First-principles data

We ran r2SCAN on TaAl3 (I4/mmm) (D022 structure, under a constant hydrostatic tension of 2 GPa, in shear on (001) along [010], other stresses relaxed, stress and strain counted from the hydrostatic state) (remark: past the first instability in r2SCAN) and found that its separation of the tantalum–aluminum neighbours most extended by the load when sheared to 21% strain is 3.338 Å, its separation of the tantalum–aluminum neighbours most extended by the load when sheared to 24.5% strain is 3.436 Å, its separation of the tantalum–aluminum neighbours most extended by the load when sheared to 28% strain is 3.539 Å, its separation of the tantalum–aluminum neighbours most extended by the load when sheared to 29.7% strain is 3.592 Å, its separation of the tantalum–aluminum neighbours most extended by the load when sheared to 31.5% strain is 3.645 Å and its separation of the tantalum–aluminum neighbours most extended by the load when sheared to 33.2% strain is 3.702 Å.